Simulation summary

1. InNbO4 [P2/c], Nb on In's site, in the growth that favours it most: r2SCAN with HSE06 band edges midgap formation energy -2.24 eV
2. Fe2Co [C2/m]: r2SCAN + spin-orbit coupling anisotropy constant K 0.070 MJ/m³, MAE 0.0050 meV per magnetic atom, magnetocrystalline anisotropy field μ₀H_A 0.071 T, hardness parameter κ 0.12, upper bound on (BH)_max 136 kJ/m³
3. In₂(CN₂)₃ [R3̄c], chromium at the indium position, at the chemical potentials of the host's decomposition phases: r2SCAN with HSE06 band edges (remark: further charges may be stable) E_f(q = +1, E_F = E_VBM) -0.03 eV, E_f(q = 0, E_F = E_VBM) 0.57 eV
4. IrPSeS₃ [C2/m]: r2SCAN+rVV10 Ir-site V_zz 5.32 ×10²¹ V/m², asymmetry parameter of the electric field gradient at Ir 0.32, Ir quadrupolar coupling magnitude 105 MHz, highest Ir NQR frequency 53.4 MHz
5. Mg₃IrIn₃Ge₂ (magnesium iridium indium germanide) [P6̄2m], iridium-193 Mössbauer spectra: DFT-r2SCAN ΔE_Q(Ir) 2.67 mm/s, Ir-site V_zz 17.3 ×10²¹ V/m², asymmetry parameter of the electric field gradient at Ir 0.00
6. HfS₂/MoO₃ vdW heterojunction: r2SCAN+rVV10 (remark: unreliable, as it has next to no gap) interlayer distance 2.866 Å
7. L21 Co₂CrSi: DFT-r2SCAN elastic anisotropy index Aᵁ 1.7
8. Cs₂NaAuBr₆ (cesium sodium gold bromide) [I4/mmm]: r2SCAN+rVV10 Au-site V_zz -15.4 ×10²¹ V/m², asymmetry parameter of the electric field gradient at Au 0.00, Au quadrupolar coupling magnitude 204 MHz, highest Au NQR frequency 102 MHz
9. iron(III) niobate [Pnc2]: r2SCAN + spin-orbit coupling orbital magnetic moment of iron with spins along the a axis 0.015 μB, Fe orbital moment for magnetization along the b axis 0.014 μB
10. LaRhAu intermetallic [P2₁/c]: DFT-r2SCAN asymmetry parameter of the electric field gradient at La 0.79
11. NiIr2F9 [P321]: r2SCAN+U calculated band gap with SOC 0.10 eV
12. η′-Cu₆Sn₅ (001) on pyrochlore Ca₂Ta₂O₇ (110): r2SCAN+rVV10 interfacial dipole shift 0.91 eV
13. Ba2AuSn2 [C2/m]: DFT-r2SCAN Au-site V_zz 39.6 ×10²¹ V/m², asymmetry parameter of the electric field gradient at Au 0.21, Au quadrupolar coupling magnitude 524 MHz, highest Au NQR frequency 264 MHz
14. Au (111)/Ta₂C (0001) (anti-CdI2 type) stack: r2SCAN+rVV10 work of adhesion (limited to the metal's work of cohesion) 2.67 J/m^2
15. KNb3O8 [Cmcm], F on O's site, site 8f at 0 0.43 0.56, in the growth that favours it most: r2SCAN with HSE06 band edges (remark: further charges may be stable) E_f(q = +1, E_F = E_VBM) -3.20 eV, E_f(q = 0, E_F = E_VBM) 0.58 eV
16. HfMnNiAl₅ intermetallic [I4mm]: r2SCAN + spin-orbit coupling m_L(Hf) with spins along the c direction 0.006 μB, m_L(Mn) with spins along the c direction 0.028 μB, orbital magnetic moment of hafnium with spins along the a axis 0.005 μB, orbital magnetic moment of manganese with spins along the a axis 0.030 μB